HSE06 (relaxed in HSE06) predicts that a single added water, H₂O or 2OH, in amorphous Ga–Zn–O (Ga:Zn = 5:1 at.) (remark: a learned potential made the glass; not checked against measurements, and a related check on crystals missed) has a site-to-site scatter (1σ) next to voids of the energy to dissociate the molecule into two OH groups of 0.25 eV.